First-principles data

Q: What does ωB97X-D3(BJ) give for gaseous SnClI2 (name: chlorodiiodotin)?
A: The d(Sn–Cl) is 2.327 angstrom, the center-to-ligand Sn-I separation is 2.645 angstrom, the angle between the Sn–Cl and Sn–I bonds is 107 ° and the ∠I–Sn–I is 110 °.

Task: estimate the ωB97X-D3(BJ) result for gaseous SnCl2(NMe2)⁺ (singlet, cation of: dichloro(dimethylamido)tin).
Answer: center-to-ligand Sn-Cl separation 2.230 angstrom, d(Sn–N) 1.913 angstrom, ∠Cl–Sn–Cl 118 ° and angle between the Sn–Cl and Sn–N bonds 121 °

Q: What does ωB97X-D3(BJ) give for the transition state for the gas-phase protolysis reaction SnCl4 + HCOOH → Sn(HCOO)Cl3 + HCl (singlet path)?
A: The Sn-Cl distance (breaking bond) is 2.93 angstrom, the Mayer bond order of the scissile tin–chlorine bond is 0.32, the H-O distance (breaking bond) is 1.61 angstrom, the Mayer bond order of the scissile hydrogen–oxygen bond is 0.12, the Sn···O separation in the nascent bond is 2.00 angstrom and the forming-bond Sn-O Mayer BO is 0.72.

Task: estimate the ωB97X-D3(BJ) result for gaseous SnClBr3⁻ (doublet, anion of: tribromochlorotin).
Answer: d(Sn–Cl) 2.384 angstrom, shortest center-to-ligand Sn-Br distance 2.544 angstrom, longest centre–ligand distance r_max(Sn–Br) 2.648 angstrom, Br-Sn-Br bond angle (min.) 104 °, θ_max(Br–Sn–Br) 142 ° and angle between the Sn–Br and Sn–Cl bonds 100 °